Calculated properties

## beta-Si₃N₄, Nb_Si, N_defect = 1e20 cm^-3, charge state +1, free-carrier scattering omitted
HSE06 (partly with r²SCAN force constants) + T-matrix and Boltzmann transport results
remark: the same calculation in r2SCAN missed its lab check on dopants that give free carriers; this method makes the pure crystal's conductivity far too high
mean rate of pure mass-difference scattering of phonons by defects at 2 THz: 0.83 ns⁻¹
mean rate of pure mass-difference scattering of phonons by defects at 3 THz: 7.3 ns⁻¹
mean rate of pure mass-difference scattering of phonons by defects at 4 THz: 25 ns⁻¹
mean rate of pure mass-difference scattering of phonons by defects at 6 THz: 160 ns⁻¹
mean rate of pure mass-difference scattering of phonons by defects at 8 THz: 88 ns⁻¹
mean rate of pure mass-difference scattering of phonons by defects at 12 THz: 60 ns⁻¹

## C in Fd3̄m, Rh_C, N_defect = 1e20 cm^-3, charge state +1, free-carrier scattering omitted
HSE06 (partly with r²SCAN force constants) + T-matrix and Boltzmann transport results
remark: the same calculation in r2SCAN missed its lab check on dopants that give free carriers; from a small supercell, whose images affect the defect strongly
mean rate of pure mass-difference scattering of phonons by defects at 4 THz: 3.8 ns⁻¹
mean rate of pure mass-difference scattering of phonons by defects at 6 THz: 48 ns⁻¹
mean rate of pure mass-difference scattering of phonons by defects at 8 THz: 730 ns⁻¹
mean rate of pure mass-difference scattering of phonons by defects at 12 THz: 130 ns⁻¹
mean rate of pure mass-difference scattering of phonons by defects at 16 THz: 65 ns⁻¹
mean rate of pure mass-difference scattering of phonons by defects at 24 THz: 75 ns⁻¹

## 4H-SiC in P6₃mc, In_C, polytype 4H, C h-site, defect charge +1, spin 2S = 2, no carrier-phonon scattering, N_def = 1×10²⁰ cm⁻³
PBEsol (partly with r²SCAN force constants) + T-matrix and Boltzmann transport results
remark: the same calculation in r2SCAN missed its lab check on dopants that give free carriers; leaves out scattering by the defect's spin or reorientation; from a small supercell, whose images affect the defect strongly; sensitive to a small gap between the defect's levels
mean rate of pure mass-difference scattering of phonons by defects at 2 THz: 1.5 ns⁻¹
mean rate of pure mass-difference scattering of phonons by defects at 3 THz: 12 ns⁻¹
mean rate of pure mass-difference scattering of phonons by defects at 4 THz: 95 ns⁻¹
mean rate of pure mass-difference scattering of phonons by defects at 6 THz: 230 ns⁻¹
mean rate of pure mass-difference scattering of phonons by defects at 8 THz: 71 ns⁻¹
mean rate of pure mass-difference scattering of phonons by defects at 12 THz: 82 ns⁻¹

## ZnInGaO₄ in R3m, Al_In, ordered host, 1×10²⁰ defects per cm³ in charge state 0
PBEsol (partly with r²SCAN force constants) + T-matrix and Boltzmann transport results
remark: the same calculation in r2SCAN missed its lab check; the real, disordered material conducts heat much less well
mean rate of pure mass-difference scattering of phonons by defects at 0.5 THz: 0.0095 ns⁻¹
mean rate of pure mass-difference scattering of phonons by defects at 1 THz: 0.14 ns⁻¹
mean rate of pure mass-difference scattering of phonons by defects at 1.5 THz: 0.72 ns⁻¹
mean rate of pure mass-difference scattering of phonons by defects at 2 THz: 1.5 ns⁻¹
mean rate of pure mass-difference scattering of phonons by defects at 3 THz: 10 ns⁻¹
mean rate of pure mass-difference scattering of phonons by defects at 4 THz: 25 ns⁻¹